{"formula": "SrRuO₃/t-PbTiO₃ (P4mm)/SrRuO₃ (001) junction with RuO₂-terminated electrodes at zero bias (short circuit)", "case": "17 cation planes thick, PbO-terminated, cubic perovskite SrRuO₃ electrodes strained to the film, abrupt single-domain model, with Ca replacing all outermost cations at the top interface, P pointing away from the top interface, planes counted from the top interface", "xc": "r2SCAN+rVV10", "remark": "not checked against measurements", "mean Bader charge per cation in cation plane 13 [e]": 1.44, "mean Bader charge per cation in cation plane 14 [e]": 2.31, "mean Bader charge per cation in cation plane 15 [e]": 1.43, "mean Bader charge per cation in cation plane 16 [e]": 2.30, "mean Bader charge per cation in cation plane 17 [e]": 1.44}
{"formula": "short-circuited NiAl/KNbO₃/NiAl (001) heterostructure with Ni-terminated NiAl and with KNbO₃ in the tetragonal P4mm phase", "case": "16 cation planes thick, ending in NbO2 below and KO above, CsCl-type NiAl strained to fit the film, abrupt single-domain model, polarized toward the top interface, reached by spontaneous reversal from the opposite polarity, planes counted from the interface that the polarization points away from", "xc": "r2SCAN+rVV10", "remark": "not checked against measurements", "mean Bader charge per cation in cation plane 13 [e]": 2.85, "mean Bader charge per cation in cation plane 14 [e]": 0.83, "mean Bader charge per cation in cation plane 15 [e]": 2.80, "mean Bader charge per cation in cation plane 16 [e]": 0.78}
{"formula": "short-circuited CoAl/PbZr₀.₅Ti₀.₅O₃/CoAl (001) heterostructure with Co-terminated CoAl and with PbZr₀.₅Ti₀.₅O₃ in the tetragonal P4mm phase", "case": "17 cation planes thick, ending in (Zr,Ti)O2, ordered alloy, CsCl-type CoAl strained to fit the film, abrupt single-domain model, planes counted from the interface that the polarization points away from", "xc": "r2SCAN+rVV10", "remark": "not checked against measurements", "mean Bader charge per cation in cation plane 13 [e]": 2.46, "mean Bader charge per cation in cation plane 14 [e]": 1.40, "mean Bader charge per cation in cation plane 15 [e]": 2.46, "mean Bader charge per cation in cation plane 16 [e]": 1.39, "mean Bader charge per cation in cation plane 17 [e]": 2.10}
{"formula": "metal-ferroelectric-metal stack of (001)-oriented P4mm BaTiO₃ and Pt(001) electrodes at zero bias", "case": "17-cation-plane film, TiO₂-ended, fcc Pt epitaxially strained to the film, abrupt interfaces, one polar domain, outermost cation layer at the top interface 100 % Al, positive bound charge at the top interface, planes numbered from the negatively charged bottom interface", "xc": "r2SCAN+rVV10", "remark": "not checked against measurements", "mean Bader charge per cation in cation plane 13 [e]": 2.29, "mean Bader charge per cation in cation plane 14 [e]": 1.56, "mean Bader charge per cation in cation plane 15 [e]": 2.30, "mean Bader charge per cation in cation plane 16 [e]": 1.56, "mean Bader charge per cation in cation plane 17 [e]": 2.49}